Computed values

When tetragonal Mn₂Co₄Au₂N in No. 139 is calculated with SevenNet-l3i5 (machine-learned potential), the bulk modulus K is 138 GPa.

When trigonal BaPtBiO₆ in No. 149 is calculated with r²SCAN+SOC, the density of electronic states g(E) within roughly 0.4 eV on either side of the Fermi level is 0.457 states/eV per atom.

We ran GGA-PBEsol on a (101̄0)-oriented surface of hexagonal YPt₂Ga in No. 194 (11.3 Å thick layer) and found that its density of electronic states g(E) within roughly 0.2 eV on either side of the Fermi level is 0.482 states/eV per atom.

We ran HSE12s on a thin (112̄0)-oriented layer of TiAgIn (thickness ≈ 9 Å, Mg substituted for the outermost Ag) (remark: doubtful) and found that its work function φ is 3.84 eV.

We ran r²SCAN on a (100)-oriented surface of tetragonal Y₄CSn₂ in No. 139 (4.7 Å thick layer) and found that its surface formation energy is 1.05 J/m^2.

We ran mBJ on CsMgZn3P3 in Pmm2 and found that its electron effective mass is 0.31 m0.

When a neutral gallium-site vacancy in monoclinic ScInGa₂N₄ in No. 12 (calculated in a cell of 32 atoms) is calculated with HSE (remark: doubtful: the moment doesn't fit the electron count, so bands are partly filled on this k-mesh), the theoretical largest Eg near the Fermi energy is 2.232 eV, the theoretical ε(lowest unoccupied) − ε(highest occupied) is 0.000 eV, the total spin magnetic moment of the cell is 2.251 μB and the maximum local spin moment is 0.515 μB.

When AgInBi in F-43m is calculated with GGA-PBEsol, the density of electronic states g(E) within roughly 0.4 eV on either side of the Fermi level is 0.527 states/eV per atom.

When a calcium atom occupying a platinum lattice site (site 2 of 2) in Ni3Ti-type TiPt₃ (on 1 of 24 sublattice sites) is calculated with HSE12, the density of electronic states g(E) within roughly 0.4 eV on either side of the Fermi level is 0.239 states/eV per atom.

When a (001)-oriented surface of monoclinic KNaZnO₂ in No. 15 (8.9 Å thick layer) is calculated with HSE12, the theoretical band-gap energy is 3.39 eV.

We ran WC on a (010)-oriented surface of monoclinic Mg₅CdS₆ in No. 12 (16.6 Å thick layer) and found that its valence band maximum below the vacuum level is 4.65 eV.

When a (010)-oriented surface of orthorhombic Hf₃Rh₂CuGaAl₂ in No. 38 (12.4 Å thick layer) is calculated with HISS (remark: doubtful: it includes the strain energy of another functional's geometry), the surface formation energy is 2.43 J/m^2.